Computed values

Formula, Functional, Remark, DC dielectric constant
"amorphous In2O3-SnO2-SiO2 (32.6 mol% SnO2 and 25.5 mol% SiO2, balance In2O3)", r2SCAN meta-GGA, a learned potential made the glass, 13.378
"amorphous B2O3-SiO2-Al2O3-P2O5 (33.3 mol% SiO2, 13.3 mol% Al2O3 and 5 mol% P2O5, balance B2O3)", r2SCAN meta-GGA, a learned potential made the glass, 4.017
"amorphous HfO2-SiO2-Ta2O5 (27 mol% SiO2 and 12.4 mol% Ta2O5, balance HfO2)", r2SCAN meta-GGA, a learned potential made the glass, 13.143
amorphous Zr0.81Hf0.19O2, r2SCAN meta-GGA, a learned potential made the glass, 23.116
amorphous Si64Mg29B7 oxide, r2SCAN meta-GGA, a learned potential made the glass, 5.752
amorphous Si44B37P19 oxide, r2SCAN meta-GGA, a learned potential made the glass, 3.812
"amorphous SiO2-Al2O3-ZnO-BaO (23.7 mol% ZnO, 13 mol% Al2O3 and 12.4 mol% BaO, balance SiO2)", r2SCAN meta-GGA, a learned potential made the glass, 7.413
amorphous Ge60Ta40 oxide, r2SCAN meta-GGA, a learned potential made the glass, 9.714
amorphous Si0.59Al0.22B0.19O0.74N0.71, r2SCAN meta-GGA, a learned potential made the glass, 6.409
amorphous In70Zn30 oxide, r2SCAN meta-GGA, a learned potential made the glass, 15.734
"amorphous SnO2-In2O3-HfO2 (22.1 mol% HfO2 and 16.3 mol% In2O3, balance SnO2)", r2SCAN meta-GGA, a learned potential made the glass, 16.229
"amorphous In2O3-SiO2 (27.6 mol% SiO2, balance In2O3)", r2SCAN meta-GGA, a learned potential made the glass, 14.569
amorphous Hf76Sc14Si10 oxide, r2SCAN meta-GGA, a learned potential made the glass, 18.119
amorphous Si0.53B0.47O0.77N0.66, r2SCAN meta-GGA, a learned potential made the glass, 5.109
amorphous As40In9Se51, r2SCAN meta-GGA, a learned potential made the glass, 13.501
"amorphous Al2O3-B2O3-ZrO2 (29.1 mol% ZrO2 and 27.4 mol% B2O3, balance Al2O3)", r2SCAN meta-GGA, a learned potential made the glass, 8.730